[r2SCAN ΔSCF on r2SCAN+rVV10 geometries] hydroxylated monoclinic HfO2(-111) surface (2.3 terminal OH/nm², 2.3 bridging OH/nm²), C atom (in C7H9Ru; bonded to 2 H and 2 C) of the adsorbed product of the step O-H* + Ru(EtCp)2 → O-Ru(EtCp)* + EtCpH, surface coverage 0.76 nm⁻² (remark: not checked against measurements; the product may have lower forms): core-level C 1s binding-energy shift (relative to C bonded to 2 H and 2 C in gaseous Ru(EtCp)2) = -0.17 eV, initial-state part of the C 1s shift (relative to C bonded to 2 H and 2 C in gaseous Ru(EtCp)2) = 0.66 eV, final-state (screening) part of the C 1s shift (relative to C bonded to 2 H and 2 C in gaseous Ru(EtCp)2) = -0.83 eV
[transition-state theory on r2SCAN+rVV10] amorphous phase of SiO2, reaction Si-O + NH3 → Si-NH2 + H-O of one molecule with one Si-O bond, at a typical Si–O–Si linkage of 125°, breaking bond 1.63 Å, target Si bonded to 4 O, leaving O to 2 Si (remark: not checked against measurements; a learned potential made the glass; rough, as the saddle's unstable mode wasn't resolved; no tunnelling or back reaction): log10 of the pre-exponential factor in s⁻¹ at 25 °C, including the zero-point contribution = 11.7, log10 of the rate constant in s⁻¹ from the pre-reaction complex at 400 °C = -4.3, log10 per-bond rate (s⁻¹, equilibrated with 1 bar of gas, 400 °C) = -8.9, log10 of the pre-exponential factor in s⁻¹ at 400 °C, including the zero-point contribution = 11.4, log10 of the rate constant in s⁻¹ from the pre-reaction complex at 900 °C = 2.3, log10 per-bond rate (s⁻¹, equilibrated with 1 bar of gas, 900 °C) = -2.9
[r2SCAN with semicore states] amorphous InGaZnO4, Ga atom (bonded to 4 O at 1.81 to 1.88 Å), defect-free, quenched sample 7 (remark: such values missed their lab check; a learned potential made the glass): ⁷¹Ga QCC (C_Q) = 9.9 MHz
[rev-vdW-DF2] anti-aligned van der Waals bilayer of HfS2 with an AbC bottom layer and a CbA top layer, compressed along the stacking direction at 2 GPa, stacking written bottom first, anions in caps (remark: not checked against measurements; sensitive to the choice of valence shells): relative enthalpy H_rel (reference: AbC AcB stacking) = 122.38 meV per unit cell, vertical distance between the nearest atomic planes of adjacent layers = 3.238 angstrom